First-principles data

the gas-phase proton-transfer reaction Pt(NH<sub>2</sub>)F<sub>5</sub> + NH<sub>3</sub> → Pt(NH<sub>2</sub>)<sub>2</sub>F<sub>4</sub> + HF was studied in ωB97X-D3(BJ), where its Pt-F distance (reacting bond in the first reactant) equals 1.88 Å, its Pt-F Mayer bond order (reacting bond in the first reactant) equals 0.78, its Hirshfeld charge on the Pt in the first reactant equals 0.90 e, its H-N distance (reacting bond in the second reactant) equals 1.01 Å and its H-N Mayer bond order (reacting bond in the second reactant) equals 1.00. the product complex of the gas-phase ligand exchange PtF6 + SiH3N(CH3)2 → Pt(N(CH3)2)F5 + SiH3F (triplet) was studied in ωB97X-D3(BJ), where its Pt-F distance (bond that the reaction breaks) equals 3.67 Å, its Pt-F Mayer bond order (bond that the reaction breaks) equals 0.00, its Si-N distance (bond that the reaction breaks) equals 4.09 Å, its Si-N Mayer bond order (bond that the reaction breaks) equals 0.00, its Pt-N distance (bond that the reaction forms) equals 2.00 Å and its Pt-N Mayer bond order (bond that the reaction forms) equals 0.68. Within ωB97X-D3(BJ), the product complex of the gas-phase protolysis PtF6 + (CH3)3CNH2 → Pt((CH3)3CNH)F5 + HF (triplet) is found to have a Pt-F distance (bond that the reaction breaks) of 3.62 Å, a Pt-F Mayer bond order (bond that the reaction breaks) of 0.00, a H-N distance (bond that the reaction breaks) of 2.77 Å, a H-N Mayer bond order (bond that the reaction breaks) of 0.00, a Pt-N distance (bond that the reaction forms) of 2.00 Å and a Pt-N Mayer bond order (bond that the reaction forms) of 0.71.